At the r²SCAN level, Li5Mo3O8 [R3m] shows a bulk modulus of 145 GPa.
At the r²SCAN+U level, strontium molybdate(IV) [P-1] shows a net moment of 0.00 μB/atom.
At the r²SCANh level, GaInTe2 [C2/m] shows an energy of formation of -0.48 eV/atom.
At the r²SCAN level, ScSn2NbO6 [R3m] shows an energy of formation of -2.45 eV/atom.